First-principles data

With AM05, we obtain for orthorhombic CsPbBr₃ an energy of formation of -1.28 eV per atom.
With RPBE, we obtain for perovskite YFeO₃ an energy of formation of -2.27 eV per atom.